DFT results

Calculations on trigonal Ge3S2Se (P-3m1, trigonal) with DFT-LDA yield a formation enthalpy of -0.38 eV atom⁻¹.
Calculations on wurtzite Si0.5Ge0.5 (P63mc, hexagonal) with DFT (PBEsol) yield a K0 of 81 GPa.
Calculations on Ge3Hf3N8 (P-6) with DFT (PBEsol) yield a hole effective mass mh* harmonically averaged over directions of 1.294 m_e.
With SevenNet-l3i5 (machine-learned potential), we obtain for rhombohedral GaBAs2 (R3m, rhombohedral) a lowest optical-branch frequency at the BZ center (negative for an imaginary mode) of 79.53 cm-1.